| Compound | Case | Method | Remark | Result |
|---|---|---|---|---|
| pristine TiN(100) | reaction Y(MeCp)3 → C18H20Y* + H* (by C-H scission, on the surface's metal atoms; Y(MeCp)3 = tris(methylcyclopentadienyl)yttrium) at a full inhibitor layer of aniline (bound by aniline → C6H6N* + ½ H2; 4.5 per nm²), 1.78 nm² surface unit cell, gas-phase pressure of 10 Pa | transition-state theory on rev-vdW-DF2//r²SCAN+rVV10 | not checked against measurements; a higher saddle may lie on the way; from a constrained structure, not a true saddle; with estimated vibrations | Arrhenius activation energy E_a with the adsorbed state as initial state, T = 250 °C 3.25 eV; log10 of the rate constant from the adsorbed state in s⁻¹ at 250 °C -18.0; log10 of the reactive sticking coefficient at 250 °C -32.7 |
| clean Cu(111) | reaction SiH(NMe2)3 → Si(NMe2)3* + H* (SiH(NMe2)3 = tris(dimethylamino)silane) at a full inhibitor layer of butanethiol (bound by BuSH → C4H9S* + ½ H2; 6.1 per nm²), less one molecule per cell,, lateral cell area: 1.48 nm² | optB88-vdW//r²SCAN+rVV10 | not checked against measurements; a surface atom is drawn up, over an unknown barrier; from a constrained structure, not a true saddle | transition-state energy relative to the separated reactants 2.45 eV; activation barrier from the adsorbed state 3.17 eV; transition-state energy difference between the inhibited and uninhibited surfaces (inhibited − uninhibited, each at its best site) 3.08 eV |
| bare amorphous HfO2 | reaction Ru(PhEt)(Et-chd) → Ru(PhEt)* + Et-chd (Ru(PhEt)(Et-chd) = (1-ethyl-1,4-cyclohexadiene)(ethylbenzene)ruthenium), 1.19 nm² cell, gas at 10 Pa | transition-state theory on HSE06-D3(BJ)//r²SCAN+rVV10 | r2SCAN+rVV10 missed its lab check on sticking probabilities; a lower path may exist; crowded by its periodic images; one patch of a glass that a learned potential made | log10 of the net rate per site in s⁻¹ at 150 °C, ignoring competing reactions -2.2; log10 of the net rate per site in s⁻¹ at 250 °C, ignoring competing reactions 1.1; log10 of the net rate per site in s⁻¹ at 350 °C, ignoring competing reactions 3.2; log10 of the net rate per site in s⁻¹ at 450 °C, ignoring competing reactions 3.4 |
| bare W(110) | reaction Hf(NMe2)4 → C8H23HfN4* + H* (by C-H scission; Hf(NMe2)4 = tetrakis(dimethylamido)hafnium) at a full inhibitor layer of FC6H4NH2 (bound by FC6H4NH2 → C6H5NF* + ½ H2; 2.7 per nm²), 1.48 nm² cell | optB88-vdW//r²SCAN+rVV10 | not checked against measurements; other bonds change too | transition-state energy relative to the separated reactants -1.46 eV; transition-state energy difference between the inhibited and uninhibited surfaces (inhibited − uninhibited, each at its best site) 1.47 eV |
| (0001) surface of ruthenium with all fcc hollow sites occupied by hydrogen atoms | reaction Hf(NEtMe)4 → Hf(NEtMe)3* + NEtMe* (Hf(NEtMe)4 = tetrakis(ethylmethylamido)hafnium), 1.01 nm² surface unit cell, gas-phase pressure of 10 Pa | transition-state theory on optB88-vdW//r²SCAN+rVV10 | r2SCAN+rVV10 missed its lab check on sticking probabilities; a lower path may exist; another reaction may be faster; crowded by its periodic images; with estimated vibrations | log10 of the rate constant from the adsorbed state in s⁻¹ at 250 °C -3.9 |
| a-SiO2 (4.1 OH/nm²) | reaction [C2H3O2]* + RuCpEt(CO)2 → [C2H3O2]Ru(C5H5)Et(CO)* + CO (RuCpEt(CO)2 = dicarbonyl(cyclopentadienyl)(ethyl)ruthenium) at a full inhibitor layer of acetic acid (bound by AcOH + OH* → C2H3O2* + H2O; 3.4 per nm²), lateral cell area: 1.45 nm² | r²SCAN+rVV10 | not checked against measurements; an unconfirmed saddle; one patch of a glass that a learned potential made; the slab has a lower form | transition-state energy relative to the separated reactants 1.76 eV; activation barrier from the adsorbed state 2.49 eV |